HSE06 gives Cu on Dy's site in Dy2O3 [Ia-3] (on the 8a site with 6 O neighbours at a mean 2.28 Å) (remark: this method missed its lab check on levels) a zero phonon line (hole capture at charge -2) of 3.60 eV, a relaxation energy (hole capture at charge -2) of 1.85 eV, a mean phonon energy (hole capture at charge -2) of 35 meV, a lower bound on the Huang Rhys factor (hole capture at charge -2) of 52.8, a classical barrier to nonradiative capture (hole capture at charge -2) of 0.41 eV and an emission peak if radiative (hole capture at charge -2) of 1.75 eV.
r2SCAN with HSE06 band edges predicts that the point defect Pb_C in silicon carbodiimide nitride [Aea2] has a zero phonon line (electron capture at charge 0) of 3.13 eV, a relaxation energy (electron capture at charge 0) of 1.68 eV and an emission width at 300 K (electron capture at charge 0) of 0.81 eV.
r2SCAN+rVV10 with HSE06 band edges gives vanadium on the As site in arsenic triselenide [C2/m] (on the 4i site with 6 Se neighbours at a mean 2.68 Å) (remark: a charge may not be stable; this method missed its lab check on levels) a zero phonon line (hole capture at charge -1) of 0.80 eV, a relaxation energy (hole capture at charge -1) of 0.15 eV and an emission width at 300 K (hole capture at charge -1) of 0.20 eV.
DD-RSH-CAM predicts that the point defect Ba_Ga in α-gallium oxide [R-3c] (remark: this method missed its lab check on levels) has a zero phonon line (electron capture at charge 0) of 3.64 eV, a relaxation energy (electron capture at charge 0) of 1.33 eV, a mean phonon energy (electron capture at charge 0) of 73 meV, a lower bound on the Huang Rhys factor (electron capture at charge 0) of 18.2, a classical barrier to nonradiative capture (electron capture at charge 0) of 1.01 eV and an emission peak if radiative (electron capture at charge 0) of 2.31 eV.
r2SCAN with HSE06 band edges predicts that the point defect Wᵢ in InAl₃P₄ [P-43m] (an ordered alloy) (remark: a lower state may be missing) has a zero phonon line (hole capture at charge 0) of 1.32 eV, a relaxation energy (hole capture at charge 0) of 0.18 eV, a mean phonon energy (hole capture at charge 0) of 38 meV, a lower bound on the Huang Rhys factor (hole capture at charge 0) of 4.6, a classical barrier to nonradiative capture (hole capture at charge 0) of 1.84 eV and an emission width at 300 K (hole capture at charge 0) of 0.24 eV.
r2SCAN with HSE06 band edges + a polaron self-interaction correction predicts that the point defect Ba_Al in ScAl₇N₈ [Cm] (an ordered alloy, on the 2a site with 4 N neighbours at a mean 1.91 Å) (remark: this method missed its lab check on levels) has a zero phonon line (electron capture at charge 0) of 3.69 eV, a relaxation energy (electron capture at charge 0) of 0.72 eV, a mean phonon energy (electron capture at charge 0) of 65 meV, a lower bound on the Huang Rhys factor (electron capture at charge 0) of 11.1, a classical barrier to nonradiative capture (electron capture at charge 0) of 3.07 eV and an emission width at 300 K (electron capture at charge 0) of 0.55 eV.
HSE06 gives Nb on Ba's site in rhombohedral BaTiO3 [R3m] a zero phonon line (hole capture at charge +2) of 2.55 eV, a relaxation energy (hole capture at charge +2) of 1.10 eV, a mean phonon energy (hole capture at charge +2) of 64 meV, a lower bound on the Huang Rhys factor (hole capture at charge +2) of 17.1, a classical barrier to nonradiative capture (hole capture at charge +2) of 0.48 eV and an emission peak if radiative (hole capture at charge +2) of 1.45 eV.
DD-RSH-CAM predicts that the point defect Au_Zn in MgZnO₂ [Pmc2₁] (an ordered alloy) (remark: this method missed its lab check on levels) has a zero phonon line (electron capture at charge +1) of 3.18 eV, a relaxation energy (electron capture at charge +1) of 2.05 eV, a mean phonon energy (electron capture at charge +1) of 58 meV, a lower bound on the Huang Rhys factor (electron capture at charge +1) of 35.1, a classical barrier to nonradiative capture (electron capture at charge +1) of 0.16 eV and an emission peak if radiative (electron capture at charge +1) of 1.13 eV.